First-principles data

compound & symmetry & case & functional & result \\
\hline
Y$_{2}$NO(11$\bar{2}$0) slab & R$\bar{3}$m & t$_{film}$ = 10.2 Å & r2SCAN meta-GGA & mean nearest-neighbour distance 2.321 Å; film thickness (nucleus to nucleus) 8.850 Å; closest atom–atom distance 2.189 Å \\
OsO$_{2}$Cl$_{2}$ & I4/mmm & two-dimensional crystal, number of layers: 1 & r²SCAN+D3(BJ) & mean nearest-neighbour distance 2.035 Å; thickness d from the bottommost to the topmost atom 4.626 Å; lattice parameter a 3.698 Å \\
Rh2CoSe6 & C2/m & (100) surface, 9.1 Å film & r2SCAN meta-GGA & mean nearest-neighbour distance 2.418 Å; film thickness (nucleus to nucleus) 7.664 Å; closest atom–atom distance 2.395 Å \\
TaMo & - & (001)-oriented film, ~11 Å thick ({110} of the parent cubic lattice), outermost Ta replaced by Ti & DFT (PBEsol) & mean nearest-neighbour distance 2.689 Å; thickness d from the bottommost to the topmost atom 9.011 Å; nearest-neighbour distance from a substitution site to the rest of the slab 2.754 Å \\
MgSn$_{2}$O$_{3}$ & Pmm2 & two-dimensional crystal, number of layers: 2 & HSE06+D3 & mean nearest-neighbour distance 2.064 Å; thickness d from the bottommost to the topmost atom 7.268 Å; average interlayer distance d 4.954 Å \\
MgGa$_{2}$GeO$_{6}$(100) slab & C2/c & t$_{film}$ = 8.3 Å & HSE06 hybrid DFT & mean nearest-neighbour distance 1.801 Å; film thickness (nucleus to nucleus) 7.573 Å; closest atom–atom distance 1.731 Å \\
Ir$_{5}$InGa$_{4}$(110) slab & P4/mmm & t$_{film}$ = 4.2 Å & r2SCAN meta-GGA & mean nearest-neighbour distance 2.557 Å; film thickness (nucleus to nucleus) 2.688 Å; closest atom–atom distance 2.462 Å \\
PtTeSe$_{4}$ & P$\bar{1}$ & two-dimensional crystal, number of layers: 3 & rVV10 & mean nearest-neighbour distance 2.628 Å; thickness d from the bottommost to the topmost atom 14.93 Å; average interlayer distance d 5.864 Å \\
PdPtGe(10$\bar{1}$0) slab & P6$_{3}$mc & t$_{film}$ = 14.2 Å & r2SCAN meta-GGA & mean nearest-neighbour distance 2.466 Å; film thickness (nucleus to nucleus) 12.97 Å; closest atom–atom distance 2.346 Å \\
Mg$_{5}$Ag$_{4}$Zn(110) slab & P4/mmm & t$_{film}$ = 9.4 Å & r2SCAN meta-GGA & mean nearest-neighbour distance 2.817 Å; film thickness (nucleus to nucleus) 7.490 Å; closest atom–atom distance 2.779 Å \\
Y$_{2}$ZnGa$_{3}$(11$\bar{2}$0) slab & P3m1 & t$_{film}$ = 8.7 Å & r2SCAN meta-GGA & mean nearest-neighbour distance 2.701 Å; film thickness (nucleus to nucleus) 6.982 Å; closest atom–atom distance 2.538 Å \\
Pt5Pd4 & Immm & (010) surface, 4.1 Å film & r2SCAN meta-GGA & mean nearest-neighbour distance 2.643 Å; film thickness (nucleus to nucleus) 2.612 Å; closest atom–atom distance 2.598 Å \\